Simulation summary

r²SCAN+rVV10//rev-vdW-DF2 predicts that the reaction MoCp2Cl2* → Mo(cyclo[CCHCHCHCH])CpCl2* + H* on Mo(110) precovered with 11.4 O per nm² (supercell area of 1.75 nm²) (remark: the same calculation in rev-vdW-DF2 missed its lab check on clean surfaces' barriers; the layer has a lower arrangement that the search missed; the layer rearranges into a higher form than its reference, and a lower one may exist) has a forward activation barrier from the adsorbed reactant of 1.47 eV.
RPBE//r²SCAN+rVV10 predicts that the reaction H(surface) + HCl(g) → Cl(surface) + H2(g) on diamond(100)-(2×1), with one H on each dimer atom, after replacing 1.0 H per nm² by Cl (1.01 nm² cell) (remark: r2SCAN+rVV10 missed its lab check on metals) has an integral reaction energy at this coverage, averaged from zero coverage of 0.92 eV.
GGA-PBEsol predicts that the band of the symmetric Ge-B stretch of BH2 bonded to two Ge (one mode per cell) at the reacting site after the step B2H6(g) → BH3* + BH3(g) (at the two atoms of one dimer (bare Ge and bare Ge)) on H/Ge(001)-(2×1) (fully covered apart from the reacting sites) (2.6 nm² surface cell) (remark: the product may have lower forms) has a band position (harmonic approximation) of 457 cm^-1.
rev-vdW-DF2 predicts that the reaction HCOOH* → COOH* + H* on Ru(0001) precovered with 11.8 F per nm² (1.02 nm² cell) (remark: not checked against measurements) has a ΔE of reaction with adsorbates at infinite separation of 1.00 eV.
PW6B95-D3(BJ)//ωB97X-D3(BJ) predicts that ZrCl4 + HBr → ZrBrCl3 + HCl (gas-phase protonolysis) (remark: the same calculation in ωB97M-V missed its lab check on transition metals' reaction enthalpies) has a reaction enthalpy ΔHr (298 K) of -0.2 kJ mol⁻¹.
HSE06 on r²SCAN geometries gives an O atom (bonded to 3 In; 2.80 Å from the defect) at an O vacancy holding two H (charge +2; as one H on metal and a hydroxyl; the missing O was bonded to 3 In; nearest metals In at 2.2 Å, In at 2.3 Å, In at 2.4 Å, In at 3.2 Å and In at 3.2 Å) in amorphous-phase In2O3 (remark: such values missed their lab check; a learned potential made the glass) a nuclear quadrupole coupling constant C_Q of ¹⁷O of 6.31 MHz.
r2SCAN meta-GGA gives an O atom (bonded to 4 In; 3.79 Å from the defect) at interstitial H (charge +1; as a hydroxyl; nearest metals In at 2.5 Å, In at 2.6 Å, In at 2.7 Å, In at 2.7 Å and Ga at 3.2 Å) in amorphous indium gallium oxide with an atomic In:Ga ratio of 2:1 (remark: not checked against measurements; a learned potential made the glass; without the cell's charged background, about 0.2 eV higher per unit of positive charge; with the core hole its sign may differ) an initial-state O 1s core-level shift (CLS) from the mean O binding energy in the defect-free film of -0.23 eV and an O 1s binding energy shift in the initial-state approximation, relative to the same atom without the defect of 0.01 eV.
LAK on r²SCAN geometries gives an In atom (bonded to 5 O; to 6 O without the defect; 2.13 Å from the defect) at an O vacancy (charge 0; the missing O was bonded to 3 In and 1 Zn; nearest metals In at 1.7 Å, Zn at 1.8 Å, In at 2.1 Å, In at 2.6 Å and Zn at 3.5 Å) in a-In–Ga–Zn–O with cation ratio In:Ga:Zn = 2:1:2 (remark: such values missed their lab check, which had only other elements; a learned potential made the glass) a ¹¹⁵In quadrupolar coupling constant C_Q of 197 MHz.
r²SCAN on r²SCAN+rVV10 geometries gives a Pca2_1 Hf0.5Zr0.5O2 (100) slab in vacuum (6 cation layers) (polarization along c, layer-ordered Hf/Zr, 1×2 surface cell, clean faces, 2 Sm on Hf sites and 1 O vacancy per 51 Å², dopants in the second cation layer on the side whose vacuum level was lower in the undoped film) (remark: the same calculation in r2SCAN+rVV10 missed its lab check; the doped film is only metastable with the dopants in the middle; includes a rearrangement of a face with the dopants in the middle) a segregation energy relative to the film centre, negative if favourable of -0.077 eV per Sm.
rev-vdW-DF2 gives MoF5_ads + H_ads → MoF4_ads + HF_ads on the Si-terminated tetragonal MoSi2(112) surface pre-covered by 7.3 hydrogen atoms per square nanometre (supercell area of 1.24 nm²) (remark: this method missed its lab check on clean surfaces' barriers; the surface itself rearranges; the layer rearranges into a higher form than its reference, and a lower one may exist; the path may rise further; only an estimate, as no saddle converged; further bonds break past the saddle) an Ea relative to separately adsorbed reactants of 1.86 eV.
RPBE on rescaled rev-vdW-DF2 geometries gives Ag in place of one Ti atom 3.1 Å below the Si/Ti-terminated TiSi(210) surface (axes b < c < a) (remark: the same calculation in rev-vdW-DF2 missed its lab check on pure metals) a substitutional energy of Ag at the Ti site (μ_Ag and μ_Ti from the pure solids) of 2.95 eV and a segregation energy E_seg with respect to the same type of site at a depth of 5.1 Å (negative if this site is favoured) of -0.26 eV.
r²SCAN+rVV10 gives Hf0.5Zr0.5O2 (Pca2₁) (Hf16Zr16O64 SQS (one configuration), (011) film strained biaxially by +2%, collective polarization reversal, anions crossing the cation planes, Pbcm-mediated) (remark: not checked against measurements) a ferroelectric switching barrier of 146.7 meV per formula unit, a Ps along c (ΔP/2) of 70.6 μC/cm2 and an out-of-plane spontaneous polarization of 48.9 μC/cm2.
r2SCAN meta-GGA predicts that the point defect S(i) in hexagonal vanadium silicide VSi2 (P6_222, hexagonal) (lowest-energy site, S coordinated by 4 Si and 4 V) has a QTAIM atomic charge q(S) of -2.01 e and a V_Bader(S) of 16.8 Å³.
r²SCAN molecular dynamics predicts that the recoil ejection of Ga(OH) from the surface of GaN(10-10) slab whose top Ga atoms each carry one OH and whose top N atoms each carry one H (Ga(OH) launched as a whole with 12.06 eV along the outward normal, its Ga having 3 bonds to surface N and lying 2.15 Å below the outermost atom, 0.99 nm² surface cell, T = 0 K, single trajectory) has a peak restoring force on the Ga(OH) group of 5.68 eV/Å, an outward normal displacement Δz of Ga(OH) at the force maximum of 1.19 Å, an off-normal angle of the Ga(OH) trajectory as it gets clear of the surface of 42 deg, an E_trans,∥(Ga(OH)) on clearing the surface of 0.73 eV, an internal kinetic energy of Ga(OH) at the moment of escape of 0.02 eV and a kinetic energy Ek of the slab as the Ga(OH) comes free of the surface of 1.92 eV.
HSE06 on r²SCAN+rVV10 geometries predicts that the tetragonal polymorph of ZrO2 (P42/nmc) with cerium replacing 12.5% of the host cations (in-plane lattice fixed to the polar phase's (001) plane at +2% biaxial strain, most stable orientation of this phase, one Zr28Ce4O64 special quasirandom structure) (remark: not checked against measurements; the tetragonal cell is distorted, and is tetragonal only on average) has a ΔE_HOMO relative to the polar Pca2_1 film, aligned at the anions of -0.07 eV and a CBO with respect to the polar Pca21 film, aligned at the anions of 0.20 eV.
RPBE on rescaled r²SCAN geometries gives the V_Al–P complex in tetragonal Ru-Al compound Ru2Al3 (I4/mmm, tetragonal) (energetically preferred site on the aluminum sublattice, phosphorus adjacent to 5 Ru and 5 Al) (remark: not checked against measurements) a vacancy trapping energy of interstitial phosphorus neglecting zero-point energy (positive when trapping is favorable) of 5.30 eV and a P–vacancy binding energy (relative to interstitial P, positive for attraction, with r2SCAN ZPE correction) of 5.33 eV.
rev-vdW-DF2//r²SCAN+rVV10 gives the reaction CH3(g) + H* → CH4(g) (abstraction by a radical) at a surface N adatom on H-covered InN(0001)-(2×2) surface with N adatoms (1.30 nm² supercell) (remark: r2SCAN+rVV10 missed its lab check on barriers; a higher saddle may lie on the way; an electron probably moves on adsorption; the barrier may be largely the molecule's release from another site; the surface has already gained unpaired spins) an activation energy from the adsorbed state of 0.92 eV.
GGA-PBEsol gives the point defect As(O) in rhombohedral zinc indium gallium oxide ZnInGaO4 (R3m, rhombohedral) (ordered approximation, O position with 1 Ga + 3 Zn in the first coordination shell, net defect charge -1) (remark: its small supercell probably lowers the symmetry) an As self-force constant along the softest principal axis of 14.2 eV/Å², an on-site force constant of As along the intermediate principal axis of 15.9 eV/Å² and a maximum principal value of the onsite force-constant tensor Φii of the arsenic atom of 16.1 eV/Å².
ωB97M-V/SMD//B3LYP-D4 predicts that the fourth transition state in the aqueous cleavage of the Si-As bond of SiH2(OH)-AsH2 (a cluster model of arsenic-doped silicon) by HF with H3O⁺ (3 further explicit waters, etchant at 1 mol/L, its parts already together, associative path; at this point: Si-As breaks) has a Wiberg index of the scissile Si–As bond to the leaving group of 0.57, an IAO-derived charge of the silicon center of 1.21 e and a net atomic charge of the leaving As from IAO population analysis of 0.34 e.
r²SCAN with a full core hole predicts that an O atom (neighbours Ga at 1.89 Å (which has 4 O), Ga at 1.93 Å (4 O), Ga at 1.94 Å (4 O); 2.34 Å from the defect) at an O vacancy (charge 0; the missing O was bonded to 2 In and 2 Ga; nearest metals In at 2.0 Å, Ga at 2.0 Å, Ga at 2.4 Å, In at 2.9 Å and In at 3.4 Å) in amorphous In-Ga oxide (In:Ga = 1:1) (1 eV broadening, energy scale calibrated to ZnO's measured peak) (remark: such values missed their lab check; a learned potential made the glass) has an O K-edge onset energy (σ = 0.25 Mb) of 532.48 eV, a normalized first moment of the O K-edge XAS spectrum over 528–548 eV of 538.44 eV, an oxygen K-edge absorption peak energy (1st of 3 peaks) of 534.5 eV, an absorption peak position E_peak at the O K edge (peak 2 of 3) of 537.8 eV and a photon energy at the 3rd of 3 O K-edge absorption maxima of 542.1 eV.
r2SCAN meta-GGA gives Ge on Si's site next to interstitial Li in alpha-quartz SiO2 (P3221) (charge +1) (remark: such values missed their lab check) an initial-state chemical shift of the oxygen 1s binding energy for one atom 0.8 Å from the centre of the defect, referenced to the perfect lattice of 1.63 eV, an initial-state chemical shift of the oxygen 1s binding energy for one atom 2.3 Å from the centre of the defect, referenced to the perfect lattice of 1.09 eV, an initial-state chemical shift of the silicon 2p binding energy for one atom 2.3 Å from the centre of the defect, referenced to the perfect lattice of 1.20 eV, an initial-state chemical shift of the oxygen 1s binding energy for one atom 2.7 Å from the centre of the defect, referenced to the perfect lattice of 1.05 eV, an initial-state chemical shift of the oxygen 1s binding energy for one atom 2.8 Å from the centre of the defect, referenced to the perfect lattice of 1.47 eV and an initial-state chemical shift of the oxygen 1s binding energy for one atom 2.9 Å from the centre of the defect, referenced to the perfect lattice of 1.50 eV.
r²SCAN ΔSCF gives a nearest-neighbor Mg(Ga)–N(P) pair in cubic GaP (charge -1, atom: Ga with 1 N at 2.00 Å and 3 P at 2.38 to 2.42 Å, 2.0 Å from the defect) (remark: such values missed their lab check, which had only other elements; one k-point can split like atoms by about 0.3 eV) a Ga 2p binding energy shift with respect to the pristine bulk of -0.10 eV, an initial-state Ga 2p binding-energy shift with respect to the pristine crystal of -0.25 eV and a final-state contribution to the Ga 2p core-level shift relative to the perfect crystal of 0.15 eV.
r²SCAN+rVV10 gives the band of the rock of CH3 bonded to N (the higher in wavenumber of 2 such; one mode per cell) at the reacting site after the step SiMe3(NMe2) → SiMe3* + NMe2* on bare (-111) surface of monoclinic HfO2 (1.3 nm² surface cell) (remark: such values missed their lab check in r2SCAN+rVV10; the product may have lower forms) a band position (harmonic approximation) of 1205 cm^-1.
PBEsol on HSE06 geometries predicts that the point defect Ru(Al) in w-AlN (charge -2, spin 3/2, about C3v symmetry, nucleus: Al with 4 N at 1.82 to 1.93 Å, 2.91 Å from the atom with the most spin, mean of 3 alike) (remark: the isotropic part lacks core polarization) has a ²⁷Al isotropic hyperfine coupling constant of 3.83 MHz and a ²⁷Al anisotropic hyperfine constant b (A∥ = a + 2b) of 0.60 MHz.